{"compound": "ZrTiNbN4", "space_group": "No. 10", "method": "DFT-r2SCAN", "surface energy weighted by Wulff facet area fractions [J m⁻²]": 1.01, "Wulff area ratio A_{hkl}/A_total for the dominant form [%]": 45, "ECS flatness": 1.27, "elongation of the equilibrium crystal shape": 1.21, "sphericity Ψ of the equilibrium particle shape": 0.85, "E_form (5 nm NP) [eV per atom]": -1.337}